Computed values

Crystal  Case  Method  Remark  Result
O substituting for N at the AlN/GaN(0001) heterointerface  at a coverage of 2.85 × 10¹⁴ atoms cm⁻²  HSE  -  energy difference ΔE (N site in the bulk-like region of GaN minus main interfacial site) -0.12 eV; relative energy E_rel at the nitrogen site in the 4th atomic plane of GaN (main interface site as reference) 0.00 eV; relative energy (N site in the 2nd atomic layer of GaN vs. main interface site) 0.09 eV; energy difference ΔE (N site in the bulk-like region of AlN minus main interfacial site) 0.43 eV
film of monoclinic BiVO4(010) on cubic C(100)  -  r2SCAN+rVV10 with HSE06 band edges  -  valence band offset of BiVO4 with respect to C -1.96 eV; conduction band offset of BiVO4 with respect to C -4.13 eV
cubic AlP(110)/cubic La2Hf2O7(110) stack  -  r2SCAN+rVV10  -  work of separation W_sep 1.18 J/m^2; shortest nearest-neighbor distance across the interface 1.78 angstrom; potential step due to the interface dipole 1.69 eV
fcc Ag(111)/cubic ScAl3(111) stack  -  r2SCAN+rVV10  -  work of separation W_sep 2.44 J/m^2; shortest nearest-neighbor distance across the interface 2.74 angstrom; contact potential difference Φ(Ag) − Φ(ScAl3) 0.11 eV
β-Ga0.5Al1.5O3/β-Ga1.25Al0.75O3 heterojunction, coherently strained to (001)-oriented β-Ga0.5Al1.5O3  -  a dielectric-dependent hybrid + SOC  -  conduction band offset of β-Ga1.25Al0.75O3 with respect to β-Ga0.5Al1.5O3 -0.744 eV; theoretical band gap Eg of β-Ga0.5Al1.5O3 7.041 eV; theoretical band gap Eg of β-Ga1.25Al0.75O3 6.108 eV
Fm-3m YSb(100) on P-3m1 Hf2N2S(0001)  -  r2SCAN+rVV10  -  shortest nearest-neighbor distance across the interface 2.43 angstrom; potential step due to the interface dipole -0.29 eV
Pm-3m TiRu(111) on Pnma La2TiO5(001)  -  r2SCAN+rVV10  this method failed a lab check: work of separation  work of separation W_sep 2.30 J/m^2
amorphous Zr0.7Nb0.3O1.31N0.56 on 4H-SiC  -  dielectric-dependent PBE0  a learned potential made the glass  theoretical insulator band gap 3.420 eV
interface between crystalline Nb3Sc and a-Al2O3, interfacial oxygen 4.5 nm⁻²  -  r²SCAN  a learned potential made the glass  metal work function after separation from the dielectric 3.400 eV; unrelaxed Wad 2.342 J/m^2
orthorhombic SiS2(010)/tetragonal ScVO4(101) stack  -  r2SCAN+rVV10  -  work of separation W_sep 0.29 J/m^2; shortest nearest-neighbor distance across the interface 2.87 angstrom; potential step due to the interface dipole -0.25 eV
a-Si0.7Ge0.3O2/4H-SiC gate stack  -  dielectric-dependent PBE0  a learned potential made the glass  theoretical insulator band gap 8.155 eV
VPd2/F-terminated diamond(001) Schottky contact  -  r2SCAN with HSE06 band edges  this method failed its lab check  Schottky barrier to the conduction band 1.24 eV; Schottky barrier to the valence band 4.05 eV